According to r2SCAN, against HSE06's band edges, a Na atom occupying a Cd lattice site (NaCd) in Cd2ZnO3 in Imm2 has an energy separation between the deepest defect level and the nearest band edge of 0.27 eV and an acceptor level position above E_v of 0.27 eV.
According to a hydrogen-like model (on r2SCAN's band mass), a Ga atom occupying a Ge lattice site (GaGe) in monoclinic copper germanium sulphide (remark: a hydrogen-like estimate) has an energy separation between the deepest defect level and the nearest band edge of 0.06 eV and a dopant acceptor level above the VBM of 0.06 eV.
At the r2SCAN+rVV10, against HSE06's band edges level, an interstitial H atom (H_i) in Ba3GeO in Pnma shows an energy separation between the deepest defect level and the nearest band edge of 0.15 eV, a donor level below the CBM of 0.15 eV, an acceptor level position above E_v of 0.43 eV and a formation energy of H_i⁺ at the VBM of 0.33 eV.
At the r2SCAN, against HSE06's band edges level, a B atom occupying a Si lattice site (BSi) in γ-trisilicon tetranitride in Fd-3m shows an energy separation between the deepest defect level and the nearest band edge of 1.67 eV and an ionisation energy E_A of the boron acceptor measured from the valence-band edge of 1.67 eV.
According to r2SCAN+rVV10, against HSE06's band edges, interstitial H in Cd2RuCl6 in R-3 has an energy separation between the deepest defect level and the nearest band edge of 1.38 eV, a donor level below the CBM of 2.24 eV, an acceptor level position above E_v of 1.75 eV and a formation energy of H_i⁺ at the VBM of 1.06 eV.
According to r2SCAN, against HSE06's band edges, P on S's site in SrCuZnGaS4 in P31 has an energy separation between the deepest defect level and the nearest band edge of 1.04 eV, an acceptor level position above E_v of 1.04 eV, a classical capture barrier of 2.02 eV and an E_peak of the acceptor emission of 1.46 eV.
At the r2SCAN, against HSE06's band edges level, a N atom occupying an O lattice site (NO) in ordered CuGa0.5Al0.5O2 in P2/c shows an energy separation between the deepest defect level and the nearest band edge of 0.62 eV and an acceptor level position above E_v of 0.62 eV.
At the r2SCAN+rVV10, against HSE06's band edges level, a Sb atom occupying a Te lattice site (SbTe) in In7Te10 in R32 shows an energy separation between the deepest defect level and the nearest band edge of 0.67 eV, a donor level below the CBM of 0.67 eV, an acceptor level position above E_v of 1.16 eV, a classical capture barrier of 0.98 eV and an E_peak of the acceptor emission of 0.94 eV.
According to r2SCAN+rVV10, against HSE06's band edges, an interstitial H atom (H_i) in Ag2SiSe3 in Cmc21 has an energy separation between the deepest defect level and the nearest band edge of 0.64 eV, a donor level below the CBM of 0.84 eV, an acceptor level position above E_v of 0.64 eV and a formation energy of H_i⁺ at the VBM of 0.70 eV.
At the r2SCAN+rVV10, against HSE06's band edges level, interstitial H in InGa3Sb4 in P-43m shows an energy separation between the deepest defect level and the nearest band edge of 0.17 eV, a donor level below the CBM of 0.17 eV, an acceptor level position above E_v of 0.36 eV and a formation energy of H_i⁺ at the VBM of 1.64 eV.
At the r2SCAN, against HSE06's band edges level, N on O's site in LiPtRhO4 in P4122 shows an energy separation between the deepest defect level and the nearest band edge of 1.51 eV and a dopant acceptor level above the VBM of 1.51 eV.
According to r2SCAN+rVV10, against HSE06's band edges, a P atom occupying a S lattice site (PS) in KAgTeS3 in P21/c has an energy separation between the deepest defect level and the nearest band edge of 1.17 eV, an acceptor level position above E_v of 1.17 eV and a classical capture barrier of 0.88 eV.
At the r2SCAN, against HSE06's band edges level, a vacancy on the O sublattice (VO) in Li2ScO2F in Pmmn shows an energy separation between the deepest defect level and the nearest band edge of 2.98 eV.
According to r2SCAN, against HSE06's band edges, a Sb atom occupying a Te lattice site (SbTe) in ordered ZnTe0.8Se0.2 in P21 has an energy separation between the deepest defect level and the nearest band edge of 0.52 eV, an acceptor level position above E_v of 0.52 eV, a classical capture barrier of 2.68 eV and an E_peak of the acceptor emission of 1.51 eV.
According to a hydrogen-like model (on r2SCAN+rVV10's band mass), an In atom occupying a Ge lattice site (InGe) in germanium monoarsenide in C2/m (remark: a hydrogen-like estimate) has an energy separation between the deepest defect level and the nearest band edge of 0.02 eV and an indium acceptor ionization energy of 0.02 eV.
According to a hydrogen-like model (on r2SCAN's band mass), an interstitial H atom (H_i) in LiBeSb in P4/nmm (remark: a hydrogen-like estimate) has an energy separation between the deepest defect level and the nearest band edge of 0.01 eV and an acceptor level position above E_v of 0.01 eV.
According to r2SCAN+rVV10, against HSE06's band edges, an interstitial H atom (H_i) in AlNbI8 in Cmcm has an energy separation between the deepest defect level and the nearest band edge of 0.60 eV, a donor level below the CBM of 0.60 eV and a formation energy of H_i⁺ at the VBM of 0.43 eV.
At the r2SCAN, against HSE06's band edges level, a Sb atom occupying a Te lattice site (SbTe) in wurtzite cadmium(II) telluride shows an energy separation between the deepest defect level and the nearest band edge of 0.50 eV and a dopant acceptor level above the VBM of 0.50 eV.
According to a hydrogen-like model (on r2SCAN+rVV10's band mass), an interstitial H atom (H_i) in Cu2CdSnTe2Se2 in Fmm2 (remark: a hydrogen-like estimate) has an energy separation between the deepest defect level and the nearest band edge of 0.01 eV and a donor level below the CBM of 0.01 eV.
At the r2SCAN+rVV10, against HSE06's band edges level, interstitial H in GeSi8C9 in P63cm shows an energy separation between the deepest defect level and the nearest band edge of 1.20 eV, a donor level below the CBM of 1.20 eV and an acceptor level position above E_v of 1.74 eV.
According to r2SCAN, against HSE06's band edges, an As atom occupying a Se lattice site (AsSe) in Ag3PSe4 in Pmn21 has an energy separation between the deepest defect level and the nearest band edge of 0.54 eV and a dopant acceptor level above the VBM of 0.86 eV.
At the r2SCAN+rVV10, against HSE06's band edges level, interstitial H in Be5Sb2Te4 in Pnma shows an energy separation between the deepest defect level and the nearest band edge of 0.35 eV, a donor level below the CBM of 0.61 eV and an acceptor level position above E_v of 0.35 eV.
According to r2SCAN+rVV10, against HSE06's band edges, an As atom occupying a Se lattice site (AsSe) in MgCd2Se2S in Cmc21 has an energy separation between the deepest defect level and the nearest band edge of 1.02 eV, a donor level below the CBM of 1.88 eV, an acceptor level position above E_v of 1.02 eV, a classical capture barrier of 1.02 eV and an E_peak of the acceptor emission of 1.13 eV.
At the r2SCAN+rVV10, against HSE06's band edges level, an interstitial H atom (H_i) in beryllium telluride in F-43m shows an energy separation between the deepest defect level and the nearest band edge of 0.86 eV, a donor level below the CBM of 1.81 eV, an acceptor level position above E_v of 0.86 eV and a formation energy of H_i⁺ at the VBM of 1.56 eV.
At the r2SCAN, against HSE06's band edges level, an Al atom occupying a Ti lattice site (AlTi) in SrPb2NdGaTi3O12 in P21 (remark: 4f levels left out) shows an energy separation between the deepest defect level and the nearest band edge of 0.54 eV and a dopant acceptor level above the VBM of 0.54 eV.
According to r2SCAN, against HSE06's band edges, an interstitial Au atom (Au_i) in orthorhombic perovskite barium metatitanate has an energy separation between the deepest defect level and the nearest band edge of 1.37 eV.
According to r2SCAN, against HSE06's band edges, a K atom occupying a Ba lattice site (KBa) in Ba3W2O9 in R-3c has an energy separation between the deepest defect level and the nearest band edge of 1.23 eV and an acceptor level position above E_v of 1.23 eV.
According to r2SCAN, against HSE06's band edges, a N atom occupying an O lattice site (NO) in CuNbO3 in C2/m has an energy separation between the deepest defect level and the nearest band edge of 0.42 eV and an acceptor level position above E_v of 0.42 eV.
At the r2SCAN, against HSE06's band edges level, an In atom occupying a Ti lattice site (InTi) in Bi2TiO5 in Cmc21 shows an energy separation between the deepest defect level and the nearest band edge of 0.52 eV and an indium acceptor ionization energy of 0.52 eV.
According to r2SCAN, against HSE06's band edges, Ga on Ge's site in GeS2 in I-42d has an energy separation between the deepest defect level and the nearest band edge of 0.85 eV and an acceptor level position above E_v of 0.85 eV.
At the r2SCAN, against HSE06's band edges level, an interstitial Au atom (Au_i) in ZnBeO2 in Pca21 shows an energy separation between the deepest defect level and the nearest band edge of 1.13 eV.
At the r2SCAN+rVV10, against HSE06's band edges level, an interstitial H atom (H_i) in dibismuth tritelluride in R-3m (remark: relaxed again to a volume 8% larger than its try's) shows an energy separation between the deepest defect level and the nearest band edge of 0.04 eV, a donor level below the CBM of 0.04 eV, an acceptor level position above E_v of 0.82 eV and a formation energy of H_i⁺ at the VBM of 1.07 eV.